First-principles data

[LDA] Ti [Fm-3m], neutral H interstitial, 27-atom cell: mean density of states in a window of roughly ±0.4 eV centred on E_F = 1.577 states/eV per atom